{"compound": "CuMoFr₂I₆", "space_group": "Fm3̄m", "system": "0.5 GPa", "method": "PBEsol+U", "remark": "not the ground state", "magnetization M [μB/atom]": 0.3}
{"compound": "Al₄Co₂Fe", "space_group": "I4/mmm", "method": "DFT (r2SCAN)", "remark": "doubtful", "magnetization M [μB/atom]": 0.0}
{"compound": "NiFeP", "space_group": "P4/nmm", "method": "rev-vdW-DF2", "magnetization M [μB/atom]": 0.3}
{"compound": "Fe₃V", "space_group": "Pm3̄m", "system": "-0.5% [111] uniaxial strain", "method": "SCAN", "remark": "doubtful", "magnetization M [μB/atom]": 1.2}
{"compound": "Ir₂Co", "space_group": "P3̄m1", "method": "DFT-LDA", "magnetization M [μB/atom]": 0.5}
{"compound": "NiCu₂SiS₃Te", "space_group": "Cm", "method": "optB86b-vdW", "magnetization M [μB/atom]": 0.2}
{"compound": "wolframite-type WNiO₄", "system": "+1.5% (010) biaxial strain, out-of-plane dimension fixed", "method": "LDA+U", "remark": "not the ground state", "magnetization M [μB/atom]": 0.3}
{"compound": "corundum V₂O₃", "space_group": "R3̄c", "system": "-2% (101̄0) biaxial strain", "method": "MGGAC", "magnetization M [μB/atom]": 0.8}
{"compound": "MnAgO₂", "space_group": "C2/m", "method": "WC", "remark": "not the ground state", "magnetization M [μB/atom]": 1.0}
{"compound": "V₃S₄Se₂", "space_group": "P3m1", "method": "SOGGA11", "magnetization M [μB/atom]": 0.2}
{"compound": "CrSbF6", "space_group": "R-3", "system": "on the lattice of MoSbF6", "method": "DFT (PBEsol)", "magnetization M [μB/atom]": 0.4}
{"compound": "Y3NiLi2Al3", "space_group": "P-62m", "method": "HSEsol", "magnetization M [μB/atom]": 0.2}
{"compound": "CoLu₆O₁₂", "space_group": "R3̄", "method": "DFT (PBEsol)", "magnetization M [μB/atom]": 0.2}
{"compound": "Mn₃N", "space_group": "P6₃22", "method": "DFT (PBEsol)", "remark": "not the ground state", "magnetization M [μB/atom]": 0.6}
{"compound": "GaMn₂C", "space_group": "P6₃/mmc", "system": "cell parameters taken from Mo₂GaC", "method": "DFT (r2SCAN)", "magnetization M [μB/atom]": 1.4}
{"compound": "Fe₅Hf", "space_group": "F4̄3m", "system": "7.5 GPa", "method": "DFT (PBEsol)", "magnetization M [μB/atom]": 1.6}
{"compound": "SrCuO6I", "space_group": "P312", "system": "+1.5% uniaxial strain along [1-100], other dimensions held", "method": "optB88-vdW+U", "magnetization M [μB/atom]": 0.2}
{"compound": "MoNbSeTe₃", "space_group": "P3m1", "system": "+1.5% (0001) biaxial strain", "method": "DFT (r2SCAN)", "magnetization M [μB/atom]": 0.1}
{"compound": "rhombohedral FeBiO₃", "space_group": "R3c", "system": "+2% (101̄0) biaxial strain, out-of-plane dimension fixed", "measured": "FeBiO3 (perovskite): saturation moment per atom = 0.01 μB (in a saturating field, 5 K, weak ferromagnetism of canted antiferromagnet, epitaxial film, SQUID magnetometry)", "method": "DFT (r2SCAN)", "magnetization M [μB/atom]": 0.0}
{"compound": "Co₄ScMg", "space_group": "F4̄3m", "method": "vdW-DF2", "magnetization M [μB/atom]": 0.8}
{"compound": "NiCo₂Ru₂", "space_group": "P2/m", "system": "-1% (001) biaxial strain", "method": "PBEsol+SOC", "magnetization M [μB/atom]": 0.7}
{"compound": "spinel V₂MgO₄", "space_group": "Fd3̄m", "system": "+2% (001) biaxial strain", "method": "DFT (r2SCAN)", "remark": "not the ground state", "magnetization M [μB/atom]": 0.6}
{"compound": "MnPt2Ga", "space_group": "Fm-3m", "method": "DFT-LDA", "magnetization M [μB/atom]": 1.0}
{"compound": "VO₂", "space_group": "Fm3̄m", "system": "cell parameters taken from CrO₂", "method": "DFT-LDA", "magnetization M [μB/atom]": 0.3}